First-principles data

formula, symmetry, case, theory, remark, result
GaAl2Co4Mn, Pmmm, -, r2SCAN+rVV10, doubtful, density of states within about 0.2 eV of the Fermi energy 0.333 states/eV per atom; DOS spin polarization near EF 46.35 %; max. atomic spin moment ms 3.303 μ_B
Nb2Co3Cu, R-3m, -, MVS, -, density of states within about 0.2 eV of the Fermi energy 1.335 states/eV per atom
dititanium carbide, P-3m1, -, hybrid DFT (HSE06), -, density of states within about 0.2 eV of the Fermi energy 0.435 states/eV per atom; average band velocity magnitude at EF 3.900 10⁵ m/s
TaSi2C3, P3m1, -, r2SCAN+rVV10, -, density of states within about 0.2 eV of the Fermi energy 0.430 states/eV per atom
Hf2MgN, R-3m, starting from the R-3m structure, DFT-PBEsol, -, density of states within about 0.2 eV of the Fermi energy 0.642 states/eV per atom; average band velocity magnitude at EF 3.431 10⁵ m/s
AlSnMg6, P4/mmm, -, DFT (r2SCAN), -, density of states within about 0.2 eV of the Fermi energy 0.394 states/eV per atom
RhTi2, I4/mmm, uniaxial [001] strain of -3%, MS-PBEl, -, density of states within about 0.2 eV of the Fermi energy 0.460 states/eV per atom; average band velocity magnitude at EF 4.024 10⁵ m/s; strain energy Es 8.702 meV atom⁻¹; applied uniaxial stress (σ > 0 for tension) -5.809 GPa
Sn2Ni3Pd4, C2/m, -, DFT-PBEsol, -, density of states within about 0.2 eV of the Fermi energy 0.792 states/eV per atom